Computed values

Task: estimate the r2SCAN result for a (0001) slab of hexagonal Fe5Si3 (iron silicide) [P63/mcm] (outermost layer half a plane of Fe, subsurface Fe3Si3).
Answer: direction-averaged surface stress (tensile positive) 1.1 N/m

Q: What does HSE06 give for the Zn-Zn pair (Zn_{Cu}–Zn_{Cu}) in cuprite cuprous oxide?
A: The magnetic moment (q = +2) is 0 Bohr magnetons, the magnetic moment (q = +1) is 1 Bohr magnetons and the magnetic moment (q = 0) is 0 Bohr magnetons.

Q: What does HSE06 give for the (110) surface of Cd2SnSiP4 [I-4] (ending in P over CdSn, from the bulk band edges)?
A: The ionization potential (IP) is 5.67 eV.

Q: What does HSE06 give for H in an interstitial position (H_{i}) in w-aluminum nitride?
A: The E(1+/1−) - E_VBM is 3.23 eV and the E_CBM - E(1+/1−) is 2.37 eV.

Task: estimate the r²SCAN+U result for a (11-20) slab of LiNbO3-type nickel titanate (outermost layer O, subsurface O and O).
Answer: magnetization integrated within the sphere around each topmost Ni atom 1.64 Bohr magnetons

Q: What does HSE06 give for the N-Ta pair (N_{O}–Ta_{Hf}) in monoclinic hafnium oxide [P21/c] (remark: N_O–Ta_Hf(+6) has rearranged away from the named sites; N_O–Ta_Hf(+6) may not be converged; the host may rearrange around N_O(+6); N_O(+6) may not be converged)?
A: The complex binding energy (Fermi level at the host's own trapped hole's level, positive means attraction) is -1.38 eV.

Q: What does r2SCAN give for a (10-10) slab of trigonal diiron silicide [P-3m1] (outermost layer FeSi, subsurface 2 Fe)?
A: The vacuum work function is 4.54 eV.

Task: estimate the r²SCAN+rVV10 with HSE06 band edges result for a vacant I site (Va_{I}) in vacancy-ordered double perovskite cesium tellurium iodide (in equilibrium with the phases into which the crystal would decompose).
Answer: formation energy at the VBM for charge state +1 -0.12 eV, formation energy at the VBM for charge state 0 0.74 eV and formation energy at the VBM for charge state -1 2.29 eV

Q: What does r2SCAN give for the (10-10) surface of Ba3Al5 [P63/mmc] (ending in 2 Al over Al)?
A: The vacuum work function is 3.16 eV.

Task: estimate the r2SCAN result for a (110) slab of cubic intermetallic ZrNi4Zn [F-43m] (outermost layer ZrNi2Zn, subsurface 2 Ni).
Answer: vacuum work function 4.00 eV

Task: estimate the HSE06 result for In on Ga's site next to Li on Ga's site in wurtzite GaN [P63mc].
Answer: magnetic moment (q = 0) 2 Bohr magnetons, magnetic moment (q = -1) 1 Bohr magnetons and magnetic moment (q = -2) 0 Bohr magnetons

Task: estimate the r²SCAN+U result for a (010) slab of triclinic SrCaCo(PO4)2 [P-1] (outermost layer O, subsurface O (out of PO), half a plane of O, P (out of PO) and Co).
Answer: offset of occupied surface levels above the VB edge 0.47 eV and direction-averaged surface stress (tensile positive) -0.3 N/m

Q: What does r2SCAN give for a (001) slab of tetragonal lanthanum platinum borocarbide [I4/mmm] (outermost layer half a plane of Pt, subsurface B)?
A: The surface relaxation Δz of the outer Pt atoms (relative to the slab center, outward positive) is -0.19 angstrom.

Task: estimate the HSE06 result for a (101) slab of tetragonal FePdTeO6 [P42nm] (outermost layer FeO, subsurface O, from the bulk band edges).
Answer: ionization potential (IP) 6.61 eV

Q: What does r2SCAN give for a neutral vacant Si site (Va_{Si}) in monoclinic dibarium trisilicate [P21] (site 2a at 0.15 0.93 0.89, Si-rich)?
A: The E_form is 12.15 eV.

Q: What does r²SCAN with HSE06 band edges give for an Al substitutional on Ti (Al_{Ti}) in monoclinic barium pentatitanate [P21/c] (site 4e at 0.49 0.17 0.07, in the growth that favours it most) (remark: further charges may be stable)?
A: The formation energy at the VBM for charge state -1 is 2.52 eV.

Q: What does r2SCAN give for a (110) slab of tetragonal AlCrTaO6 (aluminum chromium tantalum oxide) [P42nm] (outermost layer 3 O, subsurface Al2Cr2Ta2O6, from the bulk band edges)?
A: The EA is 6.45 eV.

Task: estimate the r²SCAN+rVV10 result for trigonal Pt2TeS6 [P-31m].
Answer: volume per atom 21.1 Å³/atom

Q: What does r2SCAN give for a (001) slab of monoclinic Hf4AlSi4 (hafnium aluminum silicide) [C2/m] (outermost layer half a plane of Al, subsurface HfSi)?
A: The vacuum work function is 4.11 eV.

Task: estimate the r2SCAN result for a (001) slab of monoclinic LaErS3 (lanthanum erbium sulfide) [P21/m] (outermost layer S, subsurface Er, from the bulk band edges) (remark: 4f levels left out).
Answer: EA 4.29 eV

Task: estimate the r²SCAN with HSE06 band edges result for Na on Ba's site in Ba2Sn [Pnma] (site 4c at 0.15 0.25 0.58, in the growth that favours it most).
Answer: formation energy at the VBM for charge state 0 0.37 eV and formation energy at the VBM for charge state -1 0.38 eV

Task: estimate the r2SCAN result for a (100) slab of monoclinic TiTa5C4 (titanium tantalum carbide) [C2/m] (outermost layer Ta2C, subsurface TiTaC2).
Answer: E_surf 2.40 J/m^2

Q: What does r²SCAN with HSE06 band edges give for a Co substitutional on Zn (Co_{Zn}) in nowackiite (Cu6Zn3As4S12) (in the growth that favours it most) (remark: further charges may be stable)?
A: The E_form (EF at midgap) is 0.22 eV.

Task: estimate the r2SCAN result for Hf on Zr's site next to Si on Zr's site in monoclinic ZrO2 [P21/c].
Answer: complex binding energy (Hf_{Zr}^0 + Si_{Zr}^1+ -> (Hf_{Zr}-Si_{Zr})^1+, positive means attraction) 0.02 eV, complex binding energy (Hf_{Zr}^0 + Si_{Zr}^0 -> (Hf_{Zr}-Si_{Zr})^0, positive means attraction) 0.02 eV and complex binding energy (Hf_{Zr}^0 + Si_{Zr}^1- -> (Hf_{Zr}-Si_{Zr})^1-, positive means attraction) 0.02 eV